Al2RuNb(100) slab [I-4m2], 5.9 Å thick layer | rSCAN | electronic DOS in a window of about ±0.2 eV centered on the Fermi energy 0.547 states/eV per atom
Zr2HfN3(010) slab [Pmmn], 4.6 Å thick layer | r²SCAN (remark: doubtful) | electronic DOS in a window of about ±0.2 eV centered on the Fermi energy 0.508 states/eV per atom